M'-YTaO4 (P2/c), Nb substituting for Y, 1 in 4
functional: r2SCAN meta-GGA
energy of substitution: 5.37 eV

cubic HfNi4Au (F-43m, #216), Ni-site Pd (PdNi), 1 in 16
functional: DFT-LDA
remark: doubtful: it includes the strain energy of another functional's geometry
energy of substitution: 0.17 eV

MgFe6P4 (P-6m2), O substituting for P (6-fold site), 1 in 12
functional: r2SCAN meta-GGA
remark: doubtful: the cells may be in different spin or electronic states, so their differences needn't come from the stated change
energy of substitution: -3.29 eV

trigonal ordered PtSe1.2Te0.8 (P-3m1, #164), Pt-site In (InPt) (next to 3 Se and 3 Te), 1 in 20
functional: vdW-DF2
remark: doubtful: it includes the strain energy of another functional's geometry
energy of substitution: -0.22 eV

tetragonal Y2RuFeSi2 (P-4m2, #115), Si-site Pb (PbSi), 1 in 8
functional: TM
remark: doubtful: it includes the strain energy of another functional's geometry
energy of substitution: 2.22 eV

orthorhombic MgY2Rh4P3 (C222, #21), Y-site Zr (ZrY), 1 in 6
functional: r2SCAN+SOC
remark: doubtful: it includes the strain energy of another functional's geometry
energy of substitution: 0.82 eV

tetragonal La2GeMoO8 (I-4, #82), Ge-site Al (AlGe), 1 in 5
functional: DFT (PBEsol)
energy of substitution: -0.47 eV

orthorhombic Ag2ZnI4 (silver tetraiodozincate) (Pmn2_1, #31), Zn-site Ga (GaZn), 1 in 4
functional: r2SCAN meta-GGA
energy of substitution: 1.30 eV

Zn2BiVO6 (P-1), Cd substituting for Bi, 1 in 4
functional: vdW-DF-cx
remark: doubtful: it includes the strain energy of another functional's geometry
energy of substitution: 2.20 eV

cubic rhenium trioxide, O-site Se (SeO), 1 in 24
functional: DFT (PBEsol)
remark: doubtful
energy of substitution: 4.57 eV

Cu3Au-type Pt3In, In-site Y (YIn), 1 in 8
functional: r2SCAN meta-GGA
remark: doubtful
energy of substitution: -2.56 eV

monoclinic LaGaSbBi (P2_1, #4), Bi-site Ge (GeBi), 1 in 8
functional: DFT (PBEsol)
remark: doubtful
energy of substitution: 0.37 eV

L12 AuCu3 (Pm-3m), Pt substituting for Au, 1 in 8
functional: N12
remark: doubtful
energy of substitution: -0.57 eV

thortveitite-type scandium disilicate, Si-site vanadium, 1 in 8
functional: DFT (PBEsol)
energy of substitution: 2.05 eV

Ca2Cu4ZnGe3 (P-4m2), Ga substituting for Zn, 1 in 4
functional: r2SCAN+D3(BJ)
energy of substitution: -0.33 eV

rock-salt AgBr (Fm-3m), Cl substituting for Br, 1 in 16
functional: r2SCAN meta-GGA
energy of substitution: -0.17 eV

NiAs-type titanium monoselenide (P6_3/mmc, #194), Ti-site W (WTi), 1 in 18
functional: DFT-LDA
remark: doubtful: it includes the strain energy of another functional's geometry
energy of substitution: 2.92 eV

tetragonal NbRuNiAl (I-4m2, #119), Ru-site Ir (IrRu), 1 in 8
functional: r2SCAN meta-GGA
energy of substitution: -0.45 eV

monoclinic TiPt4Pd3Si8 (Pm, #6), Pt-site Co (CoPt) (site 3 of 4), 1 in 8
functional: r2SCAN meta-GGA
energy of substitution: 0.81 eV

triclinic Ca2AlGeAs (P-1, #2), As-site Si (SiAs), 1 in 6
functional: AM05
remark: doubtful: it includes the strain energy of another functional's geometry
energy of substitution: 2.25 eV

trigonal HfSnS2Te2 (P3m1, #156), Te-site Bi (BiTe) (site 4 of 4), 1 in 12
functional: PET-OMat-S (machine-learned potential)
remark: doubtful: it includes the strain energy of another functional's geometry
energy of substitution: 1.56 eV

monoclinic Na5PuO6 (C2/m, #12), O-site P (PO) (site 1 of 2), 1 in 18
functional: DFT (PBEsol)
energy of substitution: 5.91 eV

Sc6GeS5 (C2/m), Se substituting for S (site 3 of 3), 1 in 20
functional: r2SCAN meta-GGA
energy of substitution: 0.63 eV

VCr2Mn3 (P4/mmm), Co substituting for Cr, 1 in 8
functional: DFT (PBEsol)
energy of substitution: 0.23 eV

hexagonal CaNb6Sn6 (P6/mmm, #191), Sn-site Ga (GaSn) (site 1 of 3), 1 in 12
functional: rVV10
remark: doubtful: it includes the strain energy of another functional's geometry
energy of substitution: 0.27 eV

MgZr2N3 (Pnma), Co substituting for Mg, 1 in 8
functional: HSE06 hybrid DFT
remark: doubtful: it includes the strain energy of another functional's geometry
energy of substitution: 1.65 eV

monoclinic Li2ScMnS4 (P2/m, #10), Sc-site Ti (TiSc), 1 in 4
functional: r2SCAN+rVV10
remark: doubtful: it includes the strain energy of another functional's geometry
energy of substitution: 1.05 eV

orthorhombic FeAl6 (Cmcm, #63), Fe-site Pt (PtFe), 1 in 4
functional: DFT (PBEsol)
energy of substitution: -0.52 eV

tetragonal WGe2 (tungsten digermanide) (I4/mmm, #139), W-site Sn (SnW), 1 in 9
functional: SOGGA11
energy of substitution: 2.90 eV

tetragonal LaYAgAl (P4mm, #99), Al-site In (InAl), 1 in 8
functional: TM
remark: doubtful: it includes the strain energy of another functional's geometry
energy of substitution: -0.27 eV

cubic Fr2LiYAt6 (Fm-3m, #225), At-site Se (SeAt), 1 in 24
functional: mBEEF
remark: doubtful: it includes the strain energy of another functional's geometry
energy of substitution: 1.84 eV

cubic SrAuP (P2_13, #198), Sr-site K (KSr), 1 in 8
functional: DFT-LDA
remark: doubtful: it includes the strain energy of another functional's geometry
energy of substitution: 1.58 eV